Simulation summary

intermetallic MgZn5 (space group #155) was studied in DFT (r2SCAN), where its basal-plane ρ_e-ph at 300 K equals 13.55 micro-ohm cm, its phonon-limited resistivity along the c axis at 300 K equals 7.450 micro-ohm cm, its λ equals 0.483 and its electronic mean free path at T = 300 K equals 11.29 nm. In the lab, MgZn5 (phase not stated) shows a resistivity of 23.697 μΩ cm (polycrystal, 313 K, electrical conductivity, deformed sample). NiTeSe (space group #31) was studied in DFT (r2SCAN), where its atomic volume equals 20.3 Å³/atom. ordered Hf0.5Zr0.25Ti0.25N (space group #187) was studied in r2SCAN+D3(BJ)-ATM+SOC, where its electronic DOS in a window of about ±0.2 eV centered on the Fermi energy equals 0.267 states/eV per atom. the lutetium gallium selenide LuGaSe2 (space group #6) was studied in mBEEF (remark: doubtful: it includes the strain energy of another functional's geometry), where its ΔH_f equals -1.15 eV/atom. Within hybrid DFT (HSE06), Ag2GaBSe4 (space group #82) is found to have an atomic volume of 22.1 Å³/atom. Within PET-OMat-S (machine-learned potential), Fe5Ru (space group Cmmm) is found to have a Voigt–Reuss–Hill shear modulus of 78.34 GPa, a Young's modulus E in the Hill approximation of 200.2 GPa, a ν_VRH of 0.278, a longitudinal wave velocity of the polycrystalline aggregate of 5.409 km s⁻¹, a transverse wave speed c_T in a polycrystalline solid of 2.999 km s⁻¹ and an elastic Debye temperature θ_D of 433.4 K. the hafnium platinum sulfide Hf2PtS6 (space group #164) was studied in MACE-MPA-0+D3(BJ) (machine-learned potential), where its bulk modulus B equals 43 GPa. Within DFT (r2SCAN), intermetallic BaScMg (space group #74) is found to have an electronic DOS in a window of about ±0.2 eV centered on the Fermi energy of 1.324 states/eV per atom, an intraband plasma frequency ω_p (isotropic average) of 2.421 eV and a direction-averaged ρλ of 22.89 10⁻¹⁶ Ω m².